Simulation summary

r2SCAN meta-GGA run on hydrogen interstitial (H_i) in amorphous InGaZnO4, defect charge -1, H bridging two Zn at 1.67 and 1.73 Å, H to nearest O 2.47 Å (remark: a learned potential made the glass; this method's wavenumbers just missed their lab check) finished: highest harmonic wavenumber of H = 1569 cm-1, Bader charge of H = -0.43 e